HSE06 hybrid DFT gives a neutral gold-site vacancy (VAu) (2-fold site) in ScAuOSe (space group P2₁) (simulation box of 32 atoms) a calculated HOMO-LUMO gap of 0.000 eV and a maximum spin magnetic moment on a single atom of 0.143 μ_B.
DFT-LDA gives Pd substituting for Cd in CdAs2 (space group I4122) (1 in 16) a calculated HOMO-LUMO gap of 0.053 eV.